Within N12, Fe2NpSi2 (I4/mmm) is found to have a mean density of states in a window of roughly ±0.2 eV centred on EF of 1.646 states/eV per atom, a spin polarization near EF of 61.18 % and a largest on-site spin moment of 3.199 μ_B.
Within PET-MAD-S 1.6 (machine-learned potential), GaBiTe2 (R-3m) (remark: without LO-TO splitting) is found to have a highest Γ-point phonon frequency of 116 1/cm.
GaNi4Pt4 (I4/mmm) was studied in DFT-r2SCAN (remark: doubtful), where its elastic constant C44 equals 121.7 GPa, its Poisson's ratio νH in the Hill approximation equals 0.323, its polycrystalline longitudinal sound velocity equals 4.771 km s⁻¹, its shear sound speed (polycrystalline) equals 2.439 km s⁻¹ and its Debye temperature ΘD from the average sound velocity equals 345.2 K.
Within DFT-PBEsol, the (11-20) surface of CoPtNiAl (R3m) (8.1 Å film) is found to have a mean density of states in a window of roughly ±0.2 eV centred on EF of 1.068 states/eV per atom, a spin polarization near EF of -61.96 % and a largest on-site spin moment of 1.574 μ_B.
Within DFT-PBEsol, In(W) (site 2 of 2) in monoclinic WO3 (P2_1/c) (on 1 of 8 sublattice sites) is found to have a ΔE_sub of 9.0 eV.
Within DFT-PBEsol, Li(Ga) in GaHf5 (Cmmm) (on 1 of 6 sublattice sites) is found to have a mean density of states in a window of roughly ±0.4 eV centred on EF of 1.007 states/eV per atom.
A freestanding sheet of Sn4GeSe10 (C2/m) (2-layer) was studied in HSE06+D3, where its IP equals 6.4 eV.
Within DFT-HSE06, MoSi2O6 (C2/c) is found to have a calculated band gap of 1.2 eV.
Within DFT (LDA), Sb(Nb) in L10 IrNb (on 1 of 16 sublattice sites) is found to have a mean density of states in a window of roughly ±0.4 eV centred on EF of 0.785 states/eV per atom.
Within DFT-r2SCAN, neutral Cu(Ge) in CuGeF6 (P-1) (32-atom supercell, referenced to the pure elements) (remark: doubtful) is found to have a defect formation enthalpy ΔHf of 5.9 eV.
Within MS-PBEl, F substituting for O in CdO (Fm-3m) (1 in 16) (remark: doubtful: it includes the strain energy of another functional's geometry) is found to have a ΔE_sub of -1.2 eV.
The (11-20) surface of ScZrSnC (P-6m2) (6.7 Å film) was studied in DFT-HSE06, where its mean density of states in a window of roughly ±0.2 eV centred on EF equals 0.413 states/eV per atom.
Within DFT-HSE06, the IrTi3O (1 1 0) surface (Cmcm) (slab thickness = 8.6 Å) (remark: doubtful: it includes the strain energy of another functional's geometry) is found to have a surface formation energy of 2.2 J/m2.
Within DFT-HSE06, P(Te) in Na3TeH (P6_3/mmc) (on 1 of 6 sublattice sites) is found to have a calculated widest DOS gap near the Fermi level EF of 2.144 eV, a calculated HOMO-LUMO gap of 0.538 eV, a net magnetic moment of the simulation cell (spin only) of 1 μ_B and a largest on-site spin moment of 0.318 μ_B.
Within PET-OMat-S (machine-learned potential), Zn5HgCd2S8 (Cm) is found to have an E_form of -0.7 eV atom⁻¹.
Within SG4, Sb substituting for Bi (site 2 of 2) in Sr3BiO6 (R-3) (1 in 4) is found to have a mean density of states in a window of roughly ±0.4 eV centred on EF of 0.875 states/eV per atom.
the SnAgAu4 (0 1 0) surface (C2/m) (slab thickness = 13.2 Å) was studied in DFT-PBEsol, where its surface formation energy equals 1.1 J/m2.
the HfSc2Mg (1 1 0) surface (P4/mmm) (slab thickness = 4.5 Å) was studied in WC, where its WF equals 2.7 eV.
Within DFT-r2SCAN, Zn4Sc3Si2 (P-62m) is found to have a mean atomic volume of 16 Å^3/atom.
The (001) surface of Pd2Al (Pnma) (3.9 Å film) was studied in PET-OMAD-S (machine-learned potential), where its surface formation energy equals 1.8 J/m2.
The (101) surface of TaNb4Ge3 (I4/mcm) (9.1 Å film) was studied in r²SCAN+D3(BJ), where its WF equals 4.1 eV.
HgPdTl2Cl6 (C2/m) was studied in MACE-MPA-0 (machine-learned potential) (remark: without LO-TO splitting), where its highest Γ-point phonon frequency equals 364 1/cm.
Within r²SCAN+SOC, F(N) (4-fold site) in Hf2SrN3 (C2/m) (on 1 of 15 sublattice sites) is found to have a mean density of states in a window of roughly ±0.4 eV centred on EF of 0.249 states/eV per atom.
Within DFT-HSE06, Al(Zn) (next to 2 Ni and 7 Zn) in Zn6Ni (Cmcm) (on 1 of 24 sublattice sites) is found to have a ΔE_sub of -0.3 eV.
Within vdW-DF-C09, the CoRu3 (0001) surface (P6_3/mmc) (slab thickness = 8.3 Å) is found to have a mean density of states in a window of roughly ±0.2 eV centred on EF of 1.181 states/eV per atom.
HgFr4AsP (P2_1/m) was studied in DFT-r2SCAN, where its mixing energy relative to Fr4HgP2 and Fr4HgAs2 in the R-3m structure equals 0.344 meV per atom.
Within DFT-HSE06, GaAl5Hf2 (C222) is found to have a calculated band gap of 0.0 eV.
Cu(Rh) in AuRhMg2 (Fm-3m) (on 1 of 8 sublattice sites) was studied in DFT-r2SCAN, where its ΔE_sub equals 0.9 eV.
Within DFT (LDA), PtGeSb (P21/c) is found to have a mean density of states in a window of roughly ±0.4 eV centred on EF of 0.161 states/eV per atom.
Neutral Se(i) in Zn8SSe7 (P1) (32-site supercell) was studied in DD-r²SCANH, where its calculated widest DOS gap near the Fermi level EF equals 2.428 eV and its calculated HOMO-LUMO gap equals 2.428 eV.
Within GAM, the (100) surface of ScCuB (Cmcm) (5.1 Å film) (remark: doubtful) is found to have a mean density of states in a window of roughly ±0.2 eV centred on EF of 0.599 states/eV per atom.
The (010) surface of Sr8MgIn2 (Immm) (9.6 Å film) was studied in r²SCAN+D3(BJ), where its surface formation energy equals 0.5 J/m2.